crystal  space group  case  functional  remark  result
WSi2  I4/mmm  Cl trapped at a vacancy of Si, Cl next to 5 W and 5 Si, including the vacancy's formation, Cl taken from HCl with release of H2, removed Si referred to the pure element  RPBE on rescaled r2SCAN geometries  not checked against measurements; vacancy energies converge slowly with the cell's size in this crystal  heat of solution without zero-point correction 5.04 eV; heat of solution with the ZPE correction calculated in r2SCAN 5.04 eV
single interstitial Ag atom in a-SiBCN:H with 8% H  -  q = -1, E_F = E_g/2 above the VBM, average of the lowest-energy sites of all cells  HSE06 on r2SCAN geometries  not checked against measurements; the glass is a bond-switching model; the guest binds to a flaw of the glass in some cells  insertion energy relative to an isolated Ag atom -1.40 eV
Ti₂CN  I4₁/amd, no. 141  Mgᵢ defect, alloy with an ordered atomic arrangement  r²SCAN  not checked against measurements  solution energy of Mg relative to bulk Mg 8.82 eV
non-crystalline TiSi₂O₆  -  one Ar atom, lowest-energy site in one cell, centered 3.26 Å from the nearest atom of the pristine glass, shortest contact Ar–O 3.33 Å  r2SCAN on r2SCAN+rVV10 geometries  not checked against measurements; a learned potential made the glass; bonds of the glass change  dissolution energy (referenced to the free gas, negative if favorable) -0.05 eV
non-crystalline Y₂Si₂O₇  -  one He atom, lowest-energy site in one cell, centered 2.54 Å from the nearest atom of the pristine glass, shortest contact He–Y 2.54 Å  r2SCAN on r2SCAN+rVV10 geometries  not checked against measurements; a learned potential made the glass  dissolution energy (referenced to the free gas, negative if favorable) 0.10 eV
NbAl3  I4/mmm  Na on Al's site, the lowest of the inequivalent sites  optB86b-vdW on r2SCAN geometries  not checked against measurements  heat of solution of sodium (references: bulk Na and bulk Al) 2.44 eV
PtAl2  Fm-3m  Mo on Pt's site, rich limits set by the pure elements or spontaneous vacancies, ignoring other compounds  optB86b-vdW on r2SCAN geometries  not checked against measurements  defect formation energy of dissolved Mo, Pt-rich chemical potentials, bulk Mo reference 4.32 eV; defect formation energy of dissolved Mo, Al-rich chemical potentials, bulk Mo reference 1.66 eV
single Ir impurity in carbon-doped silicon oxide (SiCOH) with 25% CH₂ bridging  -  q = -1, E_F = E_g/2 above the VBM, average of the lowest-energy sites of all cells  r²SCAN  not checked against measurements; the glass is a bond-switching model  solution energy relative to bulk Ir 4.06 eV; insertion energy relative to an isolated Ir atom -3.04 eV
Ti₅Si₃  P6₃/mcm, no. 193  Be_Ti defect, lowest of the nonequivalent sites, elemental-reference or zero-vacancy-energy bounds for the rich limits, equilibrium with other compounds disregarded  optB86b-vdW on r2SCAN geometries  not checked against measurements  defect formation energy of dissolved Be, Ti-rich chemical potentials, bulk Be reference 1.74 eV; defect formation energy of dissolved Be, Si-rich chemical potentials, bulk Be reference 0.50 eV
ZrB₂  P6/mmm, no. 191  Mn_Zr defect  optB86b-vdW on r2SCAN geometries  not checked against measurements; may not be converged with the cell's size  heat of solution of manganese (references: bulk Mn and bulk Zr) 3.52 eV
TiAlN₂  I4₁/amd, no. 141  sulfur trapped by the aluminum vacancy, 2 N adjacent to S, one Ti relocated from its regular position to one of the Al sites, including the cost of creating the vacancy, reference states: gaseous S₂ for S, pure Al for the removed atom  r²SCAN  not checked against measurements  heat of solution without zero-point correction 5.46 eV; ZPE-corrected solution energy 5.51 eV
interstitial Ir in amorphous Si₂N₂O  -  q = +2, E_F = E_g/2 above the VBM, average of the lowest-energy sites of all cells  PBEsol on r2SCAN geometries  not checked against measurements; a learned potential made the glass; the guest binds to a flaw of the glass in some cells  solution energy relative to bulk Ir 5.64 eV; insertion energy relative to an isolated Ir atom -2.73 eV
ZrSi₂  Cmcm, no. 63  In_Zr defect  PBEsol on r2SCAN geometries  not checked against measurements  heat of solution of indium (references: bulk In and bulk Zr) 5.19 eV
non-crystalline ZrSiO₄  -  one Ar atom, lowest-energy site in one cell, centered 2.42 Å from the nearest atom of the pristine glass, shortest contact Ar–O 2.74 Å  PBE0-D3(BJ) on r2SCAN+rVV10 geometries  not checked against measurements; a learned potential made the glass  dissolution energy (referenced to the free gas, negative if favorable) 0.32 eV
MoSi₂  I4/mmm, no. 139  Y_Mo defect, rich limits from the elemental reference phases or the onset of spontaneous vacancy formation, neglecting secondary compound phases  PBEsol on r2SCAN geometries  not checked against measurements; may not be converged with the cell's size  defect formation energy of dissolved Y, Mo-rich chemical potentials, bulk Y reference 3.37 eV; defect formation energy of dissolved Y, Si-rich chemical potentials, bulk Y reference 1.57 eV
an extra Ti atom in amorphous AlN  -  charge 0, mean over cells' lowest sites  PBEsol on r2SCAN geometries  not checked against measurements; a learned potential made the glass; this method may prefer other sites  solution energy relative to bulk Ti 0.81 eV; insertion energy relative to an isolated Ti atom -5.01 eV